Simulation summary

A substitutional iron impurity at the nickel site in NiSrGe$_{3}$ (I4mm, No. 107) (1 in 5) was studied in SevenNet-0 (machine-learned potential), where its substitution energy equals 0.64 eV.

Within HSE, a neutral oxygen-site vacancy (next to 4 In) in SnIn$_{4}$O$_{8}$ (C2/m, No. 12) (26-atom cell) is found to have a calculated widest gap near the Fermi level of 1.901 eV and a calculated gap between filled and empty levels of 1.901 eV.

A (110) film of Mn2Fe3Co2 (about 11 Å thick (on the ordered crystal's own axes), with Pt for the outermost Co) was studied in HSE (remark: doubtful), where its work function equals 4.65 eV.

the (110) InIr$_{2}$W surface (P4/mmm, No. 123) (16.1 Å film) was studied in HSE, where its calculated band gap equals 0.00 eV.

Within r²SCAN, a neutral silver-site vacancy (site 2 of 3) in SnAg$_{4}$Sr$_{2}$Ge$_{3}$ (P$\bar{4}$m2, No. 115) (30-atom cell) is found to have a density of states within about 0.4 eV of the Fermi level of 0.449 states/eV per atom.

Within r²SCAN, a substitutional cadmium impurity at the tin site in SnGa$_{2}$La$_{2}$ (P4/mbm, No. 127) (1 in 6) is found to have a lattice constant a of 7.516 Å, a lattice constant c of 4.681 Å, a mean distance from the doped site to its 4 nearest neighbours of 2.935 Å and a change in volume per atom of 0.104 %.

the (101) VTi$_{2}$Ge$_{2}$ surface (P4/mbm, No. 127) (10.8 Å film) was studied in r²SCAN, where its mean distance to the nearest neighbour equals 2.528 Å, its distance between the film's outermost nuclei equals 10.33 Å and its shortest distance between two atoms equals 2.482 Å.

Within HSE, a substitutional palladium impurity at the silicon site (site 1 of 2) in keatite (SiO$_{2}$) (P4$_{3}$2$_{1}$2, No. 96) (1 in 12) is found to have a lattice constant a of 7.386 Å, a lattice constant c of 9.122 Å, a mean distance from the doped site to its 4 nearest neighbours of 1.901 Å and a change in volume per atom of -3.018 %.

A substitutional lead impurity at the bismuth site in BiZnTi$_{6}$ (Pm$\bar{3}$, No. 200) (1 in 4) was studied in OFR2, where its density of states within about 0.4 eV of the Fermi level equals 1.378 states/eV per atom.

MgPdAu6 (I4/mmm) was studied in EAM (force field), where its elastic constant C44 equals 45.21 GPa, its Poisson's ratio (Hill average) equals 0.409, its longitudinal speed of sound in a polycrystal equals 3.382 km/s, its transverse speed of sound in a polycrystal equals 1.326 km/s and its elastic Debye temperature equals 173.9 K.

the (010) MoW surface (Amm2, No. 38) (8.9 Å film) was studied in v2-sregTM, where its work function equals 4.84 eV.

AlIn$_{3}$Sb$_{3}$As (Pm, No. 6) was studied in B3PW91, where its calculated band gap equals 0.66 eV.